[band alignment in G0W0 (on r2SCAN's bands)] LiPtAsS2 (P21), (001) surface, against: InP (remark: about 0.8 eV more on a face of like energy): ΔE_c relative to InP (G0W0, most stable surface) = 0.42 eV